DFT results

r2SCAN meta-GGA run on amorphous InGaZnO4 with a low mass density of 5.24 g cm⁻³, In atom (bonded to 6 O; 2.63 Å from the defect) at interstitial H (charge +1; as a hydroxyl; nearest metals In at 2.4 Å, In at 2.6 Å, Ga at 2.9 Å, Ga at 3.0 Å and Zn at 3.2 Å) (remark: such values missed their lab check, which had only other elements; a learned potential made the glass) finished: quadrupole coupling constant C_Q of ¹¹⁵In = -246 MHz, electric field gradient asymmetry parameter = 0.79
ωB97M-V//ωB97X-D3(BJ) run on SeOCl2⁺ → SeCl2⁺ + O (gas phase) (remark: not checked against measurements) finished: dissociation energy (T = 0 K) = 2.04 eV